formula, symmetry, case, method, remark, maximum zone-center phonon frequency (no LO-TO splitting) [cm-1]
NaSrInF6, No. 149, at 7.5 GPa, r2SCAN, without LO-TO splitting, 541
Co2AlSi, Fm-3m, +1.6% biaxial strain in the (110) plane, HSE06, without LO-TO splitting, 374
BaSr3Hg4In4, Pm, on the lattice of BaSr3Zn4In4, PET-OMat-S (machine-learned potential), without LO-TO splitting, 148
1T-PdTe2, -, -0.75% uniaxial strain along [0001], PET-OMat-S (machine-learned potential), without LO-TO splitting, 184